Computed values

When defect-free fcc Cu (pulled normal to (117) at 0 K with the lateral lattice held and no shear, in its smallest cell, which allows no slip, tension positive) is calculated with RPBE, the normal stress σ_n (ε = 33.75%) is 19.3 GPa, the normal stress σ_n (ε = 34.5%) is 19.2 GPa, the normal stress σ_n (ε = 36%) is 19.2 GPa, the normal stress σ_n (ε = 39%) is 19.0 GPa and the normal stress σ_n (ε = 42%) is 18.7 GPa.